Simulation summary

When Au<sub>2</sub>LuGd<sub>2</sub> (P4/mbm) is calculated with r2SCAN, the density ρ is 11.58 g/cc, the formation energy ΔE<sub>cp</sub> relative to the most competing phases is 35 meV per atom, the atomisation energy per atom is 4.56 eV per atom and the DOS at the Fermi level is 0.79 per eV per atom.

We ran r2SCAN+rVV10 on NaCsTe<sub>3</sub> (Cmc2<sub>1</sub>) (non-spin-polarized) and found that its density ρ is 4.72 g/cc and its atomisation energy per atom is 2.63 eV per atom.

When In<sub>2</sub>AuNi (P-3m1) is calculated with r2SCAN, the density ρ is 10.24 g/cc, the formation energy ΔE<sub>cp</sub> relative to the most competing phases is 22 meV per atom, the atomisation energy per atom is 3.44 eV per atom and the DOS at the Fermi level is 0.40 per eV per atom.

When InCoLu<sub>2</sub> (Fm-3m) (non-spin-polarized) is calculated with r2SCAN, the density ρ is 10.42 g/cc, the atomisation energy per atom is 4.11 eV per atom and the DOS at the Fermi level is 0.70 per eV per atom.

When Sr2HfReO6 (P21/c) is calculated with r2SCAN, the density ρ is 8.10 g/cc and the atomisation energy per atom is 6.38 eV per atom.

We ran PBE on VTi<sub>2</sub>Si<sub>6</sub> (C222) and found that its density ρ is 4.25 g/cc, its formation energy ΔE<sub>cp</sub> relative to the most competing phases is 13 meV per atom, its atomisation energy per atom is 5.34 eV per atom and its DOS at the Fermi level is 0.34 per eV per atom.

We ran r2SCAN+U on TcFeO<sub>3</sub> (P-1) and found that its density ρ is 6.16 g/cc and its formation energy ΔE<sub>cp</sub> relative to the most competing phases is 25 meV per atom.

When NeK<sub>3</sub>Sb (Pm-3m) is calculated with r2SCAN, the density ρ is 2.55 g/cc, the formation energy ΔE<sub>cp</sub> relative to the most competing phases is 226 meV per atom and the atomisation energy per atom is 1.25 eV per atom.

When FeCuF<sub>6</sub> (P2/c) is calculated with r2SCAN+U, the density ρ is 4.08 g/cc and the formation energy ΔE<sub>cp</sub> relative to the most competing phases is 0 meV per atom.

We ran r2SCAN on CsCl-type PdSc and found that its density ρ is 7.03 g/cc, its formation energy ΔE<sub>cp</sub> relative to the most competing phases is -67 meV per atom, its atomisation energy per atom is 4.97 eV per atom and its DOS at the Fermi level is 0.60 per eV per atom.

We ran r2SCAN+rVV10 on Cs2AgCuBr5 (P4/mmm) and found that its density ρ is 4.66 g/cc, its formation energy ΔE<sub>cp</sub> relative to the most competing phases is 15 meV per atom, its atomisation energy per atom is 2.97 eV per atom and its DOS at the Fermi level is 0.14 per eV per atom.

We ran r2SCAN on Mg<sub>2</sub>Y<sub>2</sub>N<sub>3</sub>Cl (R-3m) and found that its density ρ is 4.36 g/cc, its formation energy ΔE<sub>cp</sub> relative to the most competing phases is 22 meV per atom and its atomisation energy per atom is 5.07 eV per atom.